At the r2SCAN with half a core hole level, an O atom (neighbours Ga at 1.83 Å (which has 4 O), In at 2.09 Å (5 O), In at 2.19 Å (5 O)) in a-InGaZnO₄ (low density, 5.53 g/cc) (defect-free, quenched sample 5, 1 eV broadening, energy scale calibrated to ZnO's measured peak) (remark: not checked against measurements; a learned potential made the glass) shows an O K-edge absorption cross section at the 1st of 3 peaks of 0.81 Mb, an O K-edge XAS peak cross-section (peak 2 of 3) of 1.17 Mb and an oxygen K-edge X-ray absorption cross section at peak 3 of 3 of 0.42 Mb. At the r2SCAN with a full core hole level, an O atom (neighbours Ga at 1.85 Å (which has 4 O), Ga at 1.86 Å (5 O), Zn at 2.01 Å (5 O)) in amorphous GaZnO_x (Ga/Zn = 5/1) (defect-free, quenched sample 1, rearranged to a lower form, 1 eV broadening, energy scale calibrated to ZnO's measured peak) (remark: not checked against measurements; a learned potential made the glass) shows an O K-edge absorption cross section at the 1st of 4 peaks of 1.20 Mb, an O K-edge XAS peak cross-section (peak 2 of 4) of 0.80 Mb, an oxygen K-edge X-ray absorption cross section at peak 3 of 4 of 1.08 Mb and a cross section at the 4th of 4 maxima in the O K-edge XANES of 0.41 Mb.